First-principles data

Crystal, System, Theory, Remark, Size of the largest atomic moment that opposes the main one (in its PAW sphere) [μB], Size of the largest atomic moment (in its PAW sphere) [μB]
one O atom on free-standing graphene with a C6-ring vacancy, at its landing spot on the sheet, HSE06-D3(BJ) on r2SCAN+rVV10 geometries, -, 0.57, 0.57
one CH4 molecule on free-standing graphene with a hexavacancy formed by removing one six-membered ring, physisorbed, HSE06-D3(BJ) on r2SCAN+rVV10 geometries, the molecule can also react with the sheet, 0.58, 0.58
one N atom on free-standing graphene with a C6-ring vacancy, at its landing spot on the sheet, rev-vdW-DF2 on r2SCAN+rVV10 geometries, -, 0.52, 0.52